Calculated properties

## *CH$_3$C → *CH$_2$C + *H on NiAl(100) (Al-terminated)
harmonic transition-state theory on optB88-vdW//rev-vdW-DF2 results
remark: the same calculation in rev-vdW-DF2 missed its lab check on barriers
lg(k$_{fwd}$/s⁻¹) at 200 °C: 0.0
lg(k$_{fwd}$/s⁻¹) at 300 °C: 2.1
lg(k$_{fwd}$/s⁻¹) at 400 °C: 3.6
log10 of the reverse reaction rate per site in s⁻¹ at unit coverages and 300 °C: 2.0

## elementary step SiBr$_3$CH$_3$* → SiBr$_2$CH$_3$* + Br* on the Si-terminated ZrSi$_2$(021) surface, axes c < a < b
harmonic transition-state theory on r²SCAN+rVV10//rev-vdW-DF2 results
remark: the same calculation in rev-vdW-DF2 missed its lab check on barriers; the saddle is mainly another motion than the bond's breaking
lg(k$_{fwd}$/s⁻¹) at 200 °C: 9.9
lg(k$_{fwd}$/s⁻¹) at 300 °C: 10.3
lg(k$_{fwd}$/s⁻¹) at 400 °C: 10.6
log10 of the reverse reaction rate per site in s⁻¹ at unit coverages and 300 °C: -6.0
log10 of the reactive sticking coefficient at 300 °C: -2.5

## HCOOH* → HCOO* + H* on Mo(110) precovered with 2.7 CH$_2$CHCH$_2$/nm², surface cell area 1.12 nm²
harmonic transition-state theory on rev-vdW-DF2 results
remark: this method missed its lab check on clean surfaces' barriers; further bonds break past the saddle
lg(k$_{fwd}$/s⁻¹) at 200 °C: 10.7
lg(k$_{fwd}$/s⁻¹) at 300 °C: 11.1
lg(k$_{fwd}$/s⁻¹) at 400 °C: 11.4
log10 of the reverse reaction rate per site in s⁻¹ at unit coverages and 300 °C: -0.9

## RuOF4(ads) → RuF4(ads) + O(ads) on Ru(0001) at a CO precoverage of 7.9 nm⁻², 1.02 nm² cell
harmonic transition-state theory on rev-vdW-DF2 results
remark: this method missed its lab check on clean surfaces' barriers; may be too fast, as any rise to the separated fragments isn't counted
lg(k$_{fwd}$/s⁻¹) at 200 °C: 11.1
lg(k$_{fwd}$/s⁻¹) at 300 °C: 11.4
lg(k$_{fwd}$/s⁻¹) at 400 °C: 11.6
log10(s$_r$) at 300 °C, with s$_r$ the reactive sticking coefficient without blocking by the layer: 0.0

## elementary step Al(N(CH$_3$)$_2$)2Cl(ads) → Al(N(CH$_3$)$_2$)2(ads) + Cl(ads) on ZrAl$_3$(110) (D0₂₃ structure, Al termination)
harmonic transition-state theory on optB88-vdW//rev-vdW-DF2 results
remark: the same calculation in rev-vdW-DF2 missed its lab check on barriers
lg(k$_{fwd}$/s⁻¹) at 200 °C: 9.6
lg(k$_{fwd}$/s⁻¹) at 300 °C: 10.2
lg(k$_{fwd}$/s⁻¹) at 400 °C: 10.6
log10 of the reverse reaction rate per site in s⁻¹ at unit coverages and 300 °C: 10.5
log10 of the reactive sticking coefficient at 300 °C: 0.0

## reaction Al(CH3CH(CH2)CH3)(Me-amd)* → Al(Me-amd)* + CH3CH(CH2)CH3* on Al/Cu-terminated θ-CuAl2(101), Me-amd: N,N'-dimethylacetamidinate
harmonic transition-state theory on rev-vdW-DF2 results
remark: this method missed its lab check on barriers
lg(k$_{fwd}$/s⁻¹) at 200 °C: 6.2
lg(k$_{fwd}$/s⁻¹) at 300 °C: 7.4
lg(k$_{fwd}$/s⁻¹) at 400 °C: 8.3
log10 of the reverse reaction rate per site in s⁻¹ at unit coverages and 300 °C: 9.3

## the reaction CH3CH2I* → CH2CH2I* + H* on Rh(111) precovered with 1.9 (EtCp) per nm², 1.57 nm² cell
harmonic transition-state theory on r²SCAN+rVV10//rev-vdW-DF2 results
remark: the same calculation in rev-vdW-DF2 missed its lab check on clean surfaces' barriers; the barrier may be too high, as the path starts above the reactants' lowest state; only an estimate, as no saddle converged; the slab's lower magnetic state isn't used; may be too fast, as any rise to the separated fragments isn't counted; a reactant or product has no intact minimum; further bonds break past the saddle
lg(k$_{fwd}$/s⁻¹) at 200 °C: 4.2
lg(k$_{fwd}$/s⁻¹) at 300 °C: 5.7
lg(k$_{fwd}$/s⁻¹) at 400 °C: 6.7

## CH$_3$CH$_2$I* → C$_2$H$_5$* + I* on EtCp-precovered Ir(111) (1.9 EtCp/nm²), surface cell area 1.61 nm²
harmonic transition-state theory on RPBE//rev-vdW-DF2 results
remark: further bonds break past the saddle
lg(k$_{fwd}$/s⁻¹) at 200 °C: 7.8
lg(k$_{fwd}$/s⁻¹) at 300 °C: 8.7
lg(k$_{fwd}$/s⁻¹) at 400 °C: 9.3
log10 of the reverse reaction rate per site in s⁻¹ at unit coverages and 300 °C: 1.3

## reaction Ru(chd)(CO)3* → Ru(CO)3* + chd* on Al-terminated RuAl(100) precovered with 14.9 Al per nm², 1.61 nm² cell, chd: 1,3-cyclohexadiene
harmonic transition-state theory on optB88-vdW//rev-vdW-DF2 results
remark: the same calculation in rev-vdW-DF2 missed its lab check on clean surfaces' barriers; the surface itself rearranges; the layer is metastable; DFT didn't follow the whole path; may be too fast, as any rise to the separated fragments isn't counted
lg(k$_{fwd}$/s⁻¹) at 200 °C: 8.6
lg(k$_{fwd}$/s⁻¹) at 300 °C: 9.2
lg(k$_{fwd}$/s⁻¹) at 400 °C: 9.5

## reaction SiI$_2$CH$_3$* → CH$_3$* + SiI$_2$* on Si/Ti-terminated C54-TiSi$_2$(131) (axes a < b < c)
harmonic transition-state theory on rev-vdW-DF2 results
remark: this method missed its lab check on barriers; only an estimate, as no saddle converged
lg(k$_{fwd}$/s⁻¹) at 200 °C: -1.5
lg(k$_{fwd}$/s⁻¹) at 300 °C: 1.1
lg(k$_{fwd}$/s⁻¹) at 400 °C: 2.9
log10 of the reverse reaction rate per site in s⁻¹ at unit coverages and 300 °C: 8.0

## adsorbed SiH$_4$ → adsorbed SiH$_3$ + adsorbed H on Ni/Si-terminated NiSi(111) bearing 0.6 iPr-dad ligands per nm², 1.54 nm² cell, iPr-dad: 1,4-diisopropyl-1,4-diazabutadiene
harmonic transition-state theory on rev-vdW-DF2 results
remark: this method missed its lab check on clean surfaces' barriers
lg(k$_{fwd}$/s⁻¹) at 200 °C: 9.6
lg(k$_{fwd}$/s⁻¹) at 300 °C: 9.7
lg(k$_{fwd}$/s⁻¹) at 400 °C: 9.8
log10 of the reverse reaction rate per site in s⁻¹ at unit coverages and 300 °C: 0.4
log10(s$_r$) at 300 °C, with s$_r$ the reactive sticking coefficient without blocking by the layer: -1.5

## *CH$_3$CH$_2$CH$_2$CH$_3$ → *CH$_3$CH$_2$CH$_2$CH$_2$ + *H on Ni$_2$Al$_3$(10$\bar{1}$1) (Al-terminated)
harmonic transition-state theory on RPBE//rev-vdW-DF2 results
remark: the reactant is unbound in this method, so this means little
lg(k$_{fwd}$/s⁻¹) at 200 °C: 1.1
lg(k$_{fwd}$/s⁻¹) at 300 °C: 2.9
lg(k$_{fwd}$/s⁻¹) at 400 °C: 4.3